DFT results

Compound  Functional  Result
pseudomorphic Al on Au(111)  r²SCAN+rVV10  biaxial misfit strain relative to the film's own fcc (111) plane (tensile positive) 2.8 %
Rh(100) substrate with a pseudomorphic W coating  r²SCAN+rVV10  film strain from lattice mismatch, own BCC (100) reference (+ = tensile, − = compressive) -15.3 %; in-plane misfit strain with respect to fcc (100) of the same atomic volume (positive in tension) -4.9 %
Zn(0001) substrate with a pseudomorphic Cu coating  r²SCAN+rVV10  biaxial misfit strain relative to the film's own fcc (111) plane (tensile positive) 3.0 %
Pd(111) substrate with a pseudomorphic Au coating  r²SCAN+rVV10  biaxial misfit strain relative to the film's own fcc (111) plane (tensile positive) -5.1 %
coherent epitaxial Ta layer on clean MgO(100)  r²SCAN+rVV10  film strain from lattice mismatch, own BCC (100) reference (+ = tensile, − = compressive) -10.0 %; in-plane misfit strain with respect to fcc (100) of the same atomic volume (positive in tension) 1.1 %
Ti(0001) substrate with a pseudomorphic Hf coating  r²SCAN+rVV10  in-plane biaxial strain relative to the film's own bulk hcp (0001) (positive = tensile) -8.1 %
pseudomorphic Mo on Nb(100)  r²SCAN+rVV10  film strain from lattice mismatch, own BCC (100) reference (+ = tensile, − = compressive) 4.8 %
Cu(111) substrate with a pseudomorphic Ir coating  r²SCAN+rVV10  biaxial misfit strain relative to the film's own fcc (111) plane (tensile positive) -7.1 %
pseudomorphic Ti on clean cubic TaN(100)  r²SCAN+rVV10  lattice mismatch strain of the film against bcc (100) at the same volume per atom (positive if the film is stretched) -4.6 %
pseudomorphic Ni film on the bare Ti-terminated TiN(111) surface  r²SCAN+rVV10  biaxial misfit strain relative to the film's own fcc (111) plane (tensile positive) 21.9 %
Os(0001) substrate with a pseudomorphic Re coating  r²SCAN+rVV10  in-plane biaxial strain relative to the film's own bulk hcp (0001) (positive = tensile) -0.8 %
Rh(111) substrate with a pseudomorphic Co coating  r²SCAN+rVV10  in-plane biaxial strain relative to the film's own bulk hcp (0001) (positive = tensile) 8.7 %
Rh(100) substrate with a pseudomorphic Mo coating  r²SCAN+rVV10  film strain from lattice mismatch, own BCC (100) reference (+ = tensile, − = compressive) -14.8 %; in-plane misfit strain with respect to fcc (100) of the same atomic volume (positive in tension) -4.3 %
W(100) substrate with a pseudomorphic Pt coating  r²SCAN+rVV10  biaxial misfit strain relative to the film's own fcc (100) plane (tensile positive) 13.9 %; lattice mismatch strain of the film against bcc (100) at the same volume per atom (positive if the film is stretched) 1.5 %
Rh(110) substrate with a pseudomorphic Ta coating  r²SCAN+rVV10  in-plane misfit strain with respect to fcc (110) of the same atomic volume (positive in tension) -8.7 %
Zr(0001) substrate with a pseudomorphic Ti coating  r²SCAN+rVV10  in-plane biaxial strain relative to the film's own bulk hcp (0001) (positive = tensile) 10.4 %
Ti(0001) substrate with a pseudomorphic Pt coating  r²SCAN+rVV10  biaxial misfit strain relative to the film's own fcc (111) plane (tensile positive) 5.5 %
coherent epitaxial Pt layer on clean ZrN(100)  r²SCAN+rVV10  biaxial misfit strain relative to the film's own fcc (100) plane (tensile positive) 16.6 %; lattice mismatch strain of the film against bcc (100) at the same volume per atom (positive if the film is stretched) 3.9 %
Al(100) substrate with a pseudomorphic Ti coating  r²SCAN+rVV10  in-plane misfit strain with respect to fcc (100) of the same atomic volume (positive in tension) -2.6 %
pseudomorphic Ir on bare TiC(100)  r²SCAN+rVV10  biaxial misfit strain relative to the film's own fcc (100) plane (tensile positive) 12.7 %; lattice mismatch strain of the film against bcc (100) at the same volume per atom (positive if the film is stretched) 0.4 %
Au(100) substrate with a pseudomorphic Nb coating  r²SCAN+rVV10  film strain from lattice mismatch, own BCC (100) reference (+ = tensile, − = compressive) -12.0 %; in-plane misfit strain with respect to fcc (100) of the same atomic volume (positive in tension) -1.2 %
Ir(110) substrate with a pseudomorphic Ag coating  r²SCAN+rVV10  biaxial misfit strain relative to the film's own fcc (110) plane (tensile positive) -6.0 %
Rh(110) substrate with a pseudomorphic Nb coating  r²SCAN+rVV10  in-plane misfit strain with respect to fcc (110) of the same atomic volume (positive in tension) -8.7 %
Pt(110) substrate with a pseudomorphic Nb coating  r²SCAN+rVV10  in-plane misfit strain with respect to fcc (110) of the same atomic volume (positive in tension) -5.4 %